First-principles data

interface between Sc₅Sn₃ and germanium(111) | r2SCAN | energy per unit interface area -0.10 J/m²